At the LDA level, AlInGa6N8 [Cm, #8] shows a hole conductivity effective mass (directional harmonic mean) of 0.520 m_e.